Calculated properties

Q: What does LAK on r²SCAN+rVV10 geometries give for 2H-MoSe2 (P63/mmc) with Ge on 2.08% of the Se sites (6.7×10²⁰ cm⁻³) (bulk layered crystal, periodic array of neutral dopants, at the undoped r2SCAN+rVV10 lattice, no spin-orbit coupling) (remark: not checked against measurements)?
A: The ΔE_CBM (doped minus undoped, host cores aligned) is 0.018 eV, the spectral weight retained by the conduction band edge is 96 % and the proportion of the CBM wavefunction residing on Ge is 0.1 %.

Task: estimate the HSE06 on r²SCAN geometries result for c-Si (Fd-3m) containing 1.5×10²¹ Mg atoms per cm³ on lattice sites (3.12 at.%) (periodically repeated neutral dopants, lattice constants fixed at the undoped r2SCAN values, no SOC) (remark: not checked against measurements; its carriers are neither clearly free nor bound).
Answer: ΔE_CBM (doped minus undoped, host cores aligned) 0.126 eV, spectral weight retained by the conduction band edge 93 % and proportion of the CBM wavefunction residing on Mg 1.3 %

Q: What does DFT (r2SCAN) give for SiGe (F-43m) with Mg on 3.12% of the Ge sites (7.3×10²⁰ cm⁻³) (ordered alloy, periodic array of neutral dopants, at the undoped r2SCAN lattice, no spin-orbit coupling) (remark: not checked against measurements; its carriers are neither clearly free nor bound)?
A: The ΔE_CBM (doped minus undoped, host cores aligned) is 0.071 eV, the spectral weight retained by the conduction band edge is 96 %, the proportion of the CBM wavefunction residing on Mg is 0.3 % and the minority-spin CBM minus majority-spin CBM is 0.013 eV.

Q: What does DFT (r2SCAN) give for F-43m SiGe containing 3.7×10²⁰ cm⁻³ of Cd_Ge defects (1.56% of Ge sites) (chemically ordered alloy, periodic neutral impurities, r2SCAN lattice of the undoped host, spin-orbit coupling neglected) (remark: not checked against measurements; its carriers are neither clearly free nor bound)?
A: The ΔE_CBM (doped minus undoped, host cores aligned) is 0.039 eV, the spectral weight retained by the conduction band edge is 98 % and the proportion of the CBM wavefunction residing on Cd is 0.5 %.

Task: estimate the DFT (r2SCAN) result for heavily doped Si (Fd-3m) with Mg substituting for 0.781% of the host atoms (3.9×10²⁰ cm⁻³) (periodically repeated neutral dopants, lattice constants fixed at the undoped r2SCAN values, no SOC) (remark: not checked against measurements; its carriers are neither clearly free nor bound).
Answer: ΔE_CBM (doped minus undoped, host cores aligned) 0.032 eV, spectral weight retained by the conduction band edge 98 %, proportion of the CBM wavefunction residing on Mg 0.2 % and minority-spin CBM minus majority-spin CBM 0.010 eV